| compound | symmetry | case | theory | remark | result |
|---|---|---|---|---|---|
| (010)-oriented orthorhombic Nb1 O4 Ti1 surface | Cmmm, #65 | slab thickness = 6.7 Å | PBEsol | - | density of states within about 0.2 eV of the Fermi level 0.626 states/eV per atom |
| (001)-oriented orthorhombic C1 Hf1 N2 Zr2 surface | Immm, #71 | slab thickness = 4.9 Å | r²SCAN+rVV10 | - | density of states within about 0.2 eV of the Fermi level 0.376 states/eV per atom |
| (111)-oriented cubic silver surface | Fm-3m, #225 | slab thickness = 7.2 Å | SCAN | - | density of states within about 0.2 eV of the Fermi level 0.292 states/eV per atom |
| orthorhombic C1 N1 Nb2 | Pmmn, #59 | - | PBEsol | - | density of states within about 0.2 eV of the Fermi level 0.415 states/eV per atom |
| Ag1 Mg2 | - | (001)-oriented film, around 10 angstroms thick, outermost magnesium swapped out for lithium | optB88-vdW | doubtful | density of states within about 0.2 eV of the Fermi level 0.352 states/eV per atom |
| monoclinic Hf1 Se2 Ta1 Te2 | Pm, #6 | - | rVV10 | - | density of states within about 0.2 eV of the Fermi level 0.455 states/eV per atom |
| (0001)-oriented hcp titanium surface | - | slab thickness = 20.4 Å | PBE | - | density of states within about 0.2 eV of the Fermi level 1.257 states/eV per atom |
| (0001)-oriented hexagonal Cr1 N3 Sr3 surface | P6_3/m, #176 | slab thickness = 7.9 Å | PBE | doubtful | density of states within about 0.2 eV of the Fermi level 0.327 states/eV per atom |
| (100)-oriented orthorhombic Ag1 Al1 Cu1 surface | Imm2, #44 | slab thickness = 7.6 Å | PBEsol | - | density of states within about 0.2 eV of the Fermi level 0.263 states/eV per atom |
| (11-20)-oriented AlB2-type tantalum diboride surface | P6/mmm, #191 | slab thickness = 9.3 Å | rev-vdW-DF2 | - | density of states within about 0.2 eV of the Fermi level 0.282 states/eV per atom |
| (100)-oriented monoclinic Mo1 Si4 W1 surface | C2/m, #12 | slab thickness = 15.6 Å | PBEsol | - | density of states within about 0.2 eV of the Fermi level 0.306 states/eV per atom |
| tetragonal As2 Cu1 Mn1 Sr1 | I-4m2, #119 | - | PBEsol | - | density of states within about 0.2 eV of the Fermi level 0.405 states/eV per atom; spin polarisation near the Fermi level 11.33 %; largest spin moment on one atom 3.341 μB |